Simulation summary

Task: estimate the mTASK result for a strontium substitutional on molybdenum in layered hexagonal MgMoN2 (1-in-8 replacement).
Answer: calculated gap between filled and empty levels 0.000 eV

Task: estimate the DFT (PBEsol) result for rhombohedral Ni4Zn(10-11) [R-3m, No. 166] (6.5 Å thick layer).
Answer: density of states within about 0.2 eV of the Fermi level 1.424 states/eV per atom, spin polarisation near the Fermi level -63.80 % and largest spin moment on one atom 0.765 μB

Q: What does DFT (r2SCAN) give for a manganese substitutional on cobalt in cubic Co2FeAl [Fm-3m, No. 225] (1-in-16 replacement)?
A: The lattice constant a is 5.687 Å, the mean distance from the doped site to its 8 nearest neighbours is 2.523 Å and the change in volume per atom is 1.499 %.

Q: What does PET-MAD-S 1.6 (machine-learned potential) give for orthorhombic BaMgAuGa2(010) [Imm2, No. 44] (11.4 Å thick layer)?
A: The surface energy is 0.9 J/m2.

Q: What does MACE-MPA-0 (machine-learned potential) give for tetragonal Ti4CuBi2 [I4/mcm, No. 140]?
A: The energy of formation is -0.2 eV/atom.

Task: estimate the hybrid DFT (HSE06) result for a 2D slab of rhombohedral SnZrO3 [R-3, No. 148] (3-layer-thick film).
Answer: calculated band gap 3.1 eV

Q: What does HISS give for monoclinic Ba8Pt3Pd2(110) [C2/m, No. 12] (15.3 Å thick layer)?
A: The density of states within about 0.2 eV of the Fermi level is 0.449 states/eV per atom.

Task: estimate the hybrid DFT (HSE06) result for a manganese substitutional on titanium in L12 TiPd3 (1-in-8 replacement).
Answer: substitution energy 0.0 eV

Q: What does DFT (r2SCAN) give for orthorhombic Ca2Pd3(110) [Cmce, No. 64] (4.7 Å thick layer)?
A: The work function is 3.6 eV.

Q: What does MACE-MPA-0 (machine-learned potential) give for tetragonal HfTi2C3 [I4/mmm, No. 139]?
A: The shear modulus (Hill average) is 192.1 GPa, the Young's modulus (Hill average) is 456.7 GPa, the elastic constant C11 is 491.7 GPa, the elastic constant C12 is 139.5 GPa, the elastic constant C13 is 94.03 GPa and the elastic constant C33 is 561.2 GPa.

Q: What does EV93 give for tetragonal ZnHfN2(110) [I-42d, No. 122] (6.6 Å thick layer)?
A: The ionization energy is 3.4 eV.

Task: estimate the HISS result for hexagonal MnSn(10-10) [P6/mmm, No. 191] (16.9 Å thick layer) (remark: doubtful).
Answer: work function 4.3 eV

Task: estimate the r2SCAN+D4 result for Sb substituting for Cu in Ba2CuO3 [Immm] (1 in 5).
Answer: substitution energy -0.6 eV

Task: estimate the vdW-DF2 result for an aluminum substitutional on zinc in monoclinic ordered Cs0.5Rb1.5ZnSn [Pm, No. 6] (1-in-8 replacement) (remark: doubtful: it includes the strain energy of another functional's geometry).
Answer: substitution energy 0.6 eV

Task: estimate the r2SCAN+D4 result for hexagonal LiBeAs(11-20) [P63mc, No. 186] (9.6 Å thick layer).
Answer: calculated band gap 1.0 eV

Q: What does r2SCAN+rVV10+SOC give for the (10-10) surface of Zr3RuRh2 [P-3m1] (15.9 Å film) (remark: doubtful: it includes the strain energy of another functional's geometry)?
A: The surface energy is 2.1 J/m2.

Q: What does hybrid DFT (HSE06) give for tetragonal Pt3Cu4 [I4/mmm, No. 139]?
A: The calculated band gap is 0.0 eV.

Q: What does DFT-LDA give for a neutral vacant selenium site (next to 2 Cr, 1 Ga and 1 Zn) in rhombohedral Zn2Cr3GaSe8 [R-3m, No. 166] (28-atom simulation cell, with respect to the elemental phases) (remark: not the ground state; doubtful: it includes the strain energy of another functional's geometry)?
A: The defect formation energy is 2.8 eV.

Task: estimate the DFT (PBEsol) result for tetragonal BaAg2Al2(100) [I4/mmm, No. 139] (6.7 Å thick layer).
Answer: density of states within about 0.2 eV of the Fermi level 0.485 states/eV per atom

Q: What does DFT (r2SCAN) give for triclinic Mg3Zr2TaZn3Sn3 [P-1, No. 2]?
A: The density of states within about 0.4 eV of the Fermi level is 0.411 states/eV per atom, the shear modulus (Hill average) is 56.95 GPa, the Young's modulus (Hill average) is 141.6 GPa, the highest zone-centre vibration of the computed cell is 310.1 cm⁻¹, the energy of mixing from MgZrZnSn and MgTaZnSn in the Pmmm structure is 3.603 meV/atom and the Poisson's ratio (Hill average) is 0.243.

Q: What does PET-MAD-S 1.6 (machine-learned potential) give for tetragonal Ti5Ru4Cu [P4/m, No. 83] (remark: without LO-TO splitting)?
A: The top optical phonon is 294 cm-1.

Task: estimate the DFT (r2SCAN) result for monoclinic Y4N2Te3(010) [C2/m, No. 12] (6.1 Å thick layer).
Answer: mean distance to the nearest neighbour 2.452 Å, distance between the film's outermost nuclei 4.636 Å and shortest distance between two atoms 2.069 Å

Task: estimate the DFT (r2SCAN) result for orthorhombic ZnVO3 [Cmcm, No. 63] (remark: doubtful).
Answer: mean electron mass 1.85 m_e

Task: estimate the PET-OMat-S (machine-learned potential) result for monoclinic FePdSb4 [P21/c, No. 14].
Answer: bulk modulus 76 GPa